First-principles data

- Ce-doped polar orthorhombic Hf₀.₅Zr₀.₅O₂ (Pca2₁) with Ce on 6.25% of cation sites, ε = 0% (biaxial), (111) film, Hf₁₅Zr₁₅Ce₂O₆₄ SQS supercell, uniform P reversal, spacer and polar layers trading places: HSE06 on r²SCAN+rVV10 geometries (remark: not checked against measurements) ferroelectric switching barrier 48.6 meV per formula unit
- Si2N2O in Cmc21, Zn on Si's site, net spin 3 μB at charge +1 and 2 μB at charge 0, in a metastable form at charge 0: DD-r²SCAN (remark: the spin is unsure; such values missed their lab check) vertical transition energy for radiative electron capture, initial charge state +1 5.55 eV, vertical defect-to-conduction-band transition energy, initial charge 0 7.60 eV, vertical photoluminescence energy for hole capture at charge 0 0.45 eV, E_abs for hole photoemission to the valence band from q = +1 (vertical) 2.50 eV
- gaseous GaH2(CF3): PBE0-D3(BJ) d_Ga-H (central atom-ligand bond) 1.544 angstrom, d_Ga-C (central atom-ligand bond) 2.025 angstrom, intrinsic atomic orbital (IAO) charge of the central Ga atom 0.60 e, atoms-in-molecules (AIM) charge of the central Ga atom 1.25 e
- hydroxylated α-Al2O3(0001), with 15.3 bridging OH per nm², surface O atom (bonded to 2 Al, and to Al of the adsorbate; accepting an H bond from O; level with the adsorbate-free surface's top heavy atom) beside reacted AlMe (turned into CH4Al (with H from the slab, on O)), coverage 0.73 per nm²: r²SCAN on r²SCAN+rVV10 geometries (remark: other products may be lower) net Bader charge of the oxygen atom in the ground state -1.65 e, atoms-in-molecules (AIM) charge on O with the core vacancy present and its charge counted -0.93 e
- gas-phase reaction [Bi(OEt)3]2 → 2 Bi(OEt)3: ωB97M-V//PBE0-D3(BJ) (remark: not checked against measurements) ΔH_diss(298 K) 92.1 kJ/mol, Gibbs free energy of reaction at 298 K and 1 bar 26 kJ/mol, Gibbs free energy of reaction at 500 K and 1 bar -21 kJ/mol, Gibbs free energy of reaction at 700 K and 1 bar -67 kJ/mol
- bare Cu(100) following bromine adsorption, 1.0 × 10¹⁴ cm⁻² Br added, reaction 1/2 Br2(g) → Br(surface), periodic surface cell, 1.01 nm² in area: rev-vdW-DF2//r²SCAN+rVV10 (remark: r2SCAN+rVV10 missed its lab check) avg. reaction energy, zero to current coverage -1.97 eV
- a shorted capacitor of tetragonal (P4mm) PbTiO3 (001) between SrO-ended SrRuO3(001) electrodes, 25 cation planes thick, ending in TiO2, cubic perovskite SrRuO3 strained to fit the film, abrupt single-domain model: LDA on r²SCAN+rVV10 geometries (remark: not checked against measurements; sensitive to spin; carriers spilled into the film in r2SCAN+rVV10, so barriers and fields reflect a pinned band edge, not the interface) normal component of the electric field within the film (negative if directed against the polarisation) -3.3 MV/cm
- gaseous B(OEt)⁺, doublet, cation of: ethoxoboron: ωB97X-D3(BJ) zero-point energy correction 1.982 eV
- amorphous In-Ga mixed oxide with a molar In-to-Ga ratio of 2:1, In atom (bonded to 6 O; 3.86 Å from the defect) at an O vacancy holding one H (charge +1; as H on metal; the missing O was bonded to 2 In and 1 Ga; nearest metals In at 1.9 Å, In at 2.1 Å, Ga at 2.6 Å, Ga at 3.1 Å and Ga at 3.3 Å): DFT-r2SCAN (remark: such values missed their lab check, which had only other elements; a learned potential made the glass; the sign means little, as η is near 1) QCC C_Q for In-115 -78 MHz, electric field gradient asymmetry parameter 0.91
- low-density amorphous InGaZnO₄ (4.75 g/cm³), O atom (bonded to 2 In and 2 Zn; 3.16 Å from the defect) at interstitial H (charge -1; as H on metal; nearest metals In at 1.9 Å, Zn at 1.9 Å, In at 2.3 Å, Ga at 3.1 Å and In at 3.3 Å): LAK on r²SCAN geometries (remark: such values missed their lab check; a learned potential made the glass; usually not the lowest form at this charge; includes a lasting rearrangement of the glass) nuclear quadrupole coupling constant C_Q of ¹⁷O -3.04 MHz
- the gas-phase dissociative ionization e⁻ + ZnF(acac) → ZnF⁺ + acac + 2 e⁻, acac: acetylacetonato: B2GP-PLYP-D3(BJ)//ωB97X-D3(BJ) (remark: not checked against measurements) thermochemical onset at 0 K 13.62 eV
- ZnO in P63mc, basal 90° Shockley partial, Burgers vector 1/3⟨1-100⟩, line along ⟨11-20⟩, glide plane (0001), core structure: glide set, unreconstructed, dipole array with cores 15 Å apart: DFT-r2SCAN (remark: not checked against measurements; the cell has little or no gap, so it may not be converged) length of the shortest zinc-oxygen bond at the Zn core 1.88 angstrom, maximum Zn–O bond length at the Zn core 2.20 angstrom